Computed values

amorphous In-Ga-Zn oxide (In:Ga:Zn = 4:1:1), O atom (bonded to 2 In, 1 Ga and 1 Zn; 2.83 Å from the defect) at an O vacancy holding one H (charge +1; as H on metal; the missing O was bonded to 3 In; nearest metals In at 2.1 Å, In at 2.2 Å, In at 2.9 Å, In at 3.7 Å and In at 3.7 Å) | r2SCAN meta-GGA (remark: such values missed their lab check; a learned potential made the glass) | quadrupole coupling C_Q of ¹⁷O 2.69 MHz | field-gradient asymmetry η 0.48
RuTi (Pm-3m), Sb migration by the vacancy mechanism, on Ti's site, paired with a vacancy of Ti | PBEsol on r2SCAN geometries (remark: not checked against measurements) | solute-vacancy binding energy (positive if they attract) 0.26 eV
bare Ag(111) surface, ordered monolayer of the thiol C12H23F3S (R-SH → RS* + ½ H2, R = 12,12,12-trifluorododecyl), Γ = 3.47 molecules nm⁻², 1/cell | rev-vdW-DF2 (remark: not checked against measurements) | work function of the uncoated surface 4.81 eV
zinc-blende ZnSe (F-43m), Ti on Zn's site, in its lowest form at each charge | r2SCAN meta-GGA (remark: not checked against measurements) | isotropic principal value of the elastic dipole (positive if it expands the crystal) (charge +2, Fermi level at the valence band top) 5.9 eV
monoclinic ZrO2 (P2_1/c, monoclinic), substitutional S impurity at the O site (S_O), charge +3, spin 1/2, on the O site with 3 Zr at a mean 2.09 Å, about C1 symmetry, nucleus: O with 3 Zr at 2.06 to 2.17 Å, 2.54 Å from the atom with the most spin | DD-PBE0 on HSE06 geometries (remark: this charge is never the stable one) | isotropic ¹⁷O hyperfine coupling a -16.4 MHz | axial ¹⁷O hyperfine coupling b (A∥ = a + 2b) -14.8 MHz | quadrupole coupling eQVzz/h of ¹⁷O -1.10 MHz | net spin on the atom (in its Voronoi cell) 0.089 electrons
trigonal HfS2 (P-3m1, trigonal), cleavage on the (10-10) plane, 1T, cut between planes spaced 1.05 Å apart, S on both fracture faces | optB88-vdW on rescaled r2SCAN+rVV10 geometries (remark: not checked against measurements) | rigid work of separation (both faces together, unrelaxed) 2.17 J/m² | peak traction (in rigid separation, estimated at r2SCAN+rVV10's peak opening) 14.7 GPa
4-atom Mg cluster on clean W2N(001) in the tetragonal β-Mo2N structure type, most stable configuration found, no reaction with the surface | DFT (PBEsol) (remark: the same calculation in r2SCAN+rVV10 missed its lab check; a larger cell may hold a lower, longer shape; the surface is metastable, as it has a lower form) | binding energy per atom against isolated adatoms (positive if bound) 0.27 eV | energy to detach one atom as an isolated adatom 0.50 eV | energy per atom relative to the bulk metal -0.64 eV | binding energy per atom against free atoms (positive if bound) 2.36 eV | energy to split into adsorbed clusters of 2 and 2 atoms 0.70 eV
bilayer of α-In2Se3-type Al2Te3 (fourfold side down) on α-In2Se3-type Al2Te3 (fourfold side up) in AcBbA BaAcB stacking, stacking sequence read from the bottom up, capital letters denote anions | rev-vdW-DF2 in Quantum ESPRESSO on VASP's geometries (remark: not checked against measurements) | electrostatic potential step (vacuum above minus below) 0.3 mV
[VF(OH)2(H2O)3] species in an aqueous medium, octahedral triplet, two unpaired electrons | ωB97M-V/SMD//B3LYP-D4 with no outer waters | Wiberg bond order from V to F 0.46 | lowest Wiberg bond order from V to hydroxide 0.65 | highest Wiberg bond order from V to hydroxide 0.73 | lowest Wiberg bond order from V to water 0.20 | highest Wiberg bond order from V to water 0.27
phosphosilicate glass (P/Si molar ratio 0.125, simulated as Si32P4O74), reaction P=O + H2 → P(H)-OH of one molecule with one P=O bond, at one 1.45 Å P=O bond picked for a low product, with the attacked P bonded to 4 O, and the double-bonded O to 1 P | rev-vdW-DF2 on r2SCAN+rVV10 geometries (remark: not checked against measurements; the glass is a bond-switching model) | energy of the molecule beside the bond before it reacts (relative to the free gas and the empty glass) -0.09 eV
Pd2Al3 (P-3m1), free-standing 0.82 nm diameter [0001] nanowire, 17 atoms per repeat, as Al10Pd7, 300 K, current along the wire, by projection on atomic spheres | r2SCAN meta-GGA | share of the ballistic conductance (on the undercoordinated atoms) 86.0 %
beta-Si3N4 (P6_3/m, hexagonal), substitutional Pb impurity at the Si site (Pb_Si), neutral defect, directionally averaged | r2SCAN + T-matrix and Boltzmann transport (remark: this method missed its lab check; this method makes the pure crystal's conductivity far too high) | lattice thermal conductivity at 300 K (1e17 defects/cm³) 203 W/(m K) | lattice thermal conductivity at 300 K (1e18 defects/cm³) 188 W/(m K) | lattice thermal conductivity at 300 K (1e19 defects/cm³) 135 W/(m K) | lattice thermal conductivity at 300 K (1e20 defects/cm³) 53.0 W/(m K)
SiHCl3 adsorbed on Si-terminated Mo3Si(110) precovered with 8.9 C per nm², 1.35 nm² cell | optB88-vdW//rev-vdW-DF2 (remark: the same calculation in rev-vdW-DF2 missed its lab check on clean surfaces; the surface itself rearranges; may include a further rebuilding of the surface; it binds differently on the clean surface) | change in adsorption energy from the clean surface (positive if weaker) -0.03 eV
2H-AlN, S–vacancy defect pair (S_N–V_N), charge +1, spin 1/2, about C1 symmetry, nucleus: Al with 3 N at 1.87 to 1.91 Å, 3.11 Å from the atom with the most spin | DD-PBE0 on HSE06 geometries | quadrupole coupling eQVzz/h of ²⁷Al 8.36 MHz | net spin on the atom (in its Voronoi cell) 0.145 electrons
amorphous 1:4:1 indium-gallium-zinc oxide, In atom (neighbours O at 2.08, 2.16, 2.20, 2.34 and 2.43 Å; H at 1.84 Å; nearest metal Ga at 3.19 Å; 1.84 Å from the defect) at an O vacancy holding one H (charge -1; as H on metal; the missing O was bonded to 1 In, 2 Ga and 1 Zn; nearest metals Zn at 2.1 Å, In at 2.2 Å, Ga at 2.2 Å, Ga at 2.8 Å and Zn at 3.1 Å) | r2SCAN ΔSCF (remark: not checked against measurements; a learned potential made the glass; it may ionize in a larger cell; metals trap two of the electrons, and in HSE06 such forms are almost never as stable as charge +1; without the cell's charged background, about 0.2 eV higher per unit of positive charge) | core-level In 3d binding-energy shift (relative to its element's mean in the defect-free film) -0.68 eV
hexagonal V2AlC (P6_3/mmc, hexagonal), migration of the N interstitial, at the energy maximum along the (001) in-plane migration path, 2 Al and 1 V around N | r2SCAN meta-GGA | Bader charge of N -2.08 e | Bader volume of N 13.4 Å³